Computed values

formula  space group  system  theory  remark  defect formation enthalpy ΔHf [eV]
Tl3Br2I  P-6m2  neutral Tl vacancy (next to 3 Br and 3 I), 24-atom cell, from the pure elements  MACE-MPA-0 (machine-learned potential)  -  1.71
Al2PAs  P-4m2, tetragonal  H_{i}^{0} center, 32-atom cell, μi = μi(pure element)  GGA-PBE  doubtful: it includes the strain energy of another functional's geometry  2.10